First-principles data

## F atom loss from gaseous Si(CF3)F to form Si(CF3)
PBE0-D3(BJ)//ωB97X-D3(BJ) results
remark: not checked against measurements
bond dissociation energy at 0 K: 6.04 eV

## the gas-phase dissociation LaCl2Br → LaCl2 + Br
r2SCAN-D4//ωB97X-D3(BJ) results
remark: not checked against measurements
bond dissociation energy at 0 K: 4.66 eV

## gas-phase dissociation SiH2(OMe) → SiH2 + OCH3
PBE0-D3(BJ)//ωB97X-D3(BJ) results
remark: not checked against measurements
bond dissociation energy at 0 K: 3.72 eV

## gas-phase dissociation GaCl(OEt) → GaCl + OEt
PBE0-D3(BJ)//ωB97X-D3(BJ) results
remark: not checked against measurements; a structure keeps a stray imaginary mode
bond dissociation energy at 0 K: 1.38 eV